Computed values

Within RPBE//rev-vdW-DF2, the CH$_{4}$ adsorbate on Ru(10$\bar{1}$1) (remark: the same calculation in rev-vdW-DF2 missed its lab check) is found to have an adsorbate binding energy (negative = attractive) of 0.17 eV.
SiMe2(NMe2)2 adsorbed on α-quartz SiO2(0001) with 9.7 geminal silanols per nm² (coverage 0.70 per nm², intact) was studied in RPBE-D3//r2SCAN+rVV10 (remark: the same calculation in r2SCAN+rVV10 missed its lab check), where its electronic adsorption energy ΔE$_{ads}$, exothermic negative equals -0.71 eV.
pyridine adsorbed on bare rutile SnO2(110) (coverage 0.78 per nm², intact) was studied in r2SCAN+rVV10 (remark: depends on the slab's thickness), where its electronic adsorption energy ΔE$_{ads}$, exothermic negative equals -2.06 eV.
Within rev-vdW-DF2//r2SCAN+rVV10, adsorption structure of Br$_{2}$ on bare, non-hydroxylated α-Al$_{2}$O$_{3}$(0001) (coverage 0.73 per nm², intact) (remark: not checked against measurements) is found to have an electronic adsorption energy ΔE$_{ads}$, exothermic negative of -0.73 eV.
Within rev-vdW-DF2//r2SCAN+rVV10, N$_{2}$ on 2×1-reconstructed Si$_{0.5}$Ge$_{0.5}$(100) with both atoms of each dimer capped by one H (coverage 0.82 per nm², intact) (remark: not checked against measurements; one random arrangement of the alloy) is found to have an electronic adsorption energy ΔE$_{ads}$, exothermic negative of -0.11 eV.
TaCl$_{5}$ on am-InGaZnO$_{4}$ with a surface OH concentration of 6.9×10¹⁴ cm⁻² (coverage 0.86 per nm², intact) was studied in ωB97M-V//r2SCAN+rVV10 (remark: not checked against measurements; one small patch, and a learned potential made the glass; the surface is metastable, as it has a lower form; at best metastable, as a reacted form is lower in r2SCAN+rVV10; a bond of the surface opens), where its electronic adsorption energy ΔE$_{ads}$, exothermic negative equals -2.91 eV.
Within RPBE//rev-vdW-DF2, HCN on Si-terminated TiSi(210) (b < c < a setting) (remark: the same calculation in rev-vdW-DF2 missed its lab check) is found to have an adsorbate binding energy (negative = attractive) of -0.95 eV and a formation energy relative to CH$_{4}$(g), NH$_{3}$(g) and H$_{2}$(g) of 2.26 eV.
Within RPBE//rev-vdW-DF2, RhF6 adsorbed on Al/Rh-terminated RhAl(110) (remark: the same calculation in rev-vdW-DF2 missed its lab check; some starts fell apart, so it may be short-lived) is found to have an adsorbate binding energy (negative = attractive) of -4.34 eV and a formation energy E$_{f}$ with respect to solid rhodium and gaseous HF and H$_{2}$ of 3.01 eV.